According to DFT-r2SCAN, Zr diffusion along the Σ5 (210)[001] symmetric tilt grain boundary in fcc Rh (remark: this method missed its lab check) has an E_segr vs the solute in its ground-state site in bulk Rh (<0 = bound) of -0.61 eV.

According to DFT-r2SCAN, Be diffusion along the coincidence interface between Rh (111) and the O-terminated (0001) face of α-quartz SiO2 (13:4 surface unit cells, twist angle 13.9°, in-plane strain in SiO2 of -1.5% and -1.5%) (remark: this method missed its lab check; an idealized interface) has an E_segr vs the solute in its ground-state site in bulk Rh (<0 = bound) of -3.31 eV.

At the RPBE level, magnesium interfacial diffusion at the coincidence-lattice interface of Rh(111) against Al-terminated Al2O3(0001) in its α phase (3:1 surface unit cells, twist angle 30°, in-plane strain in Al2O3 of -2.2% and -2.2%) (remark: the same calculation in r2SCAN missed its lab check; an idealized interface; the cell's two interfaces act on each other across the thin layer) shows an E_segr vs the solute in its ground-state site in bulk Rh (<0 = bound) of -0.57 eV.